| Compound | System | Theory | Remark | Result |
|---|---|---|---|---|
| thermal ALD cycle Co(CO)$_3$(NO) / purge / HCOOH / purge for Co on Co(0001) | doses: 10 Pa for 2 s then 100 Pa for 10 s, with 5 s purges | a mean-field microkinetic model on RPBE//rev-vdW-DF2 (worse than guessing on published processes) | this model missed its lab check; the model has no sink for the precursor's carbon, so any that stays limits growth; no growth of Co; that may be false, as this functional puts deposition too far uphill | net growth per cycle of cobalt at a deposition temperature of 200 °C 0.099 atoms/nm² |
| thermal ALD of CoSi2 on Co/Si-terminated CoSi2(110) from Co2(CO)8, then SiH2Cl2 | doses: 10 Pa for 2 s then 100 Pa for 10 s, with 5 s purges | a mean-field microkinetic model on rev-vdW-DF2 (worse than guessing on published processes) | this model missed its lab check; growth from the precursor alone may be false; the model has no sink for the precursor's carbon, so any that stays limits growth; some by-products' volatility is assumed; saturation is unsure, as dense layers rebuild the surface; self-limited growth, with solid C favoured; the amount may depend on the film's assumed reach | net growth per cycle of cobalt at a deposition temperature of 200 °C 23 atoms/nm²; net growth per cycle of silicon at a deposition temperature of 200 °C 45 atoms/nm² |